Simulation summary

With HSE06, we obtain for TiW in R3, rhombohedral a DOS within ~0.4 eV of EF of 0.585 states/eV per atom.

With PBEsol, we obtain for a neutral vacant silver site in AgAl6Cu in Fm-3m, cubic (32-atom cell, from the pure elements) a ΔEf of 0.5 eV.

With PBEsol, we obtain for Al3As6Ga4InSb2 in Cm, monoclinic a ΔHf of -0.2 eV per atom.

With PET-MAD-S 1.6 (machine-learned potential), we obtain for a neutral vacant platinum site (site 2 of 4) in Pd2Pt9Sb in P4/mmm, tetragonal (24-atom cell, from the pure elements) a ΔEf of 0.9 eV.

With r2SCAN+D3(BJ)-ATM, we obtain for a (001)-oriented surface of Ag2IrZn8 in Immm, orthorhombic (17.0 Å film) an electron work function of 4.1 eV.

With HSE12s, we obtain for a 2D form of Ga3In5Se4Te4 in Cm, monoclinic (1 layer) (remark: doubtful) an ionisation energy of 5.6 eV.

Calculations on a 2D form of AsSe2 in C2, monoclinic (2 layers) with r2SCAN+D3(BJ) yield a direction-averaged hole mass mh (harmonic mean) of 0.384 mₑ.

With r2SCAN, we obtain for a neutral scandium antisite on the palladium site (site 3 of 5) in Pd12ScSn3 in P4/mmm, tetragonal (32-atom cell) a mean radial displacement of the defect's first coordination shell (positive outward) of -0.004 Å and a largest displacement of a host atom of 0.041 Å.

Calculations on Cl substituting for P in wurtzite BP in P63mc (1 in 36) with SevenNet-l3i5 (machine-learned potential) yield a substitution energy of 2.5 eV.

With HSE06, we obtain for a (100)-oriented surface of AlBCu2S4 in I-4, tetragonal (10.1 Å film) a surface energy σ of 1.1 J m⁻².

Calculations on Tl3InCu2Cl4Br4 in Amm2 with PET-OMAD-S (machine-learned potential) yield a maximum zone-centre vibrational frequency of the computational cell of 259.3 cm⁻¹.

With LDA, we obtain for the (010) surface of CaAg2ZnF8 in C2/m (6.9 Å film) (remark: doubtful: it includes the strain energy of another functional's geometry) a surface energy σ of 0.5 J m⁻².